DFT results

strontium hafnium tin oxide Sr$_{3}$HfSnO$_{7}$ in No. 107 by DFT-r2SCAN => formation energy -3.1 eV per atom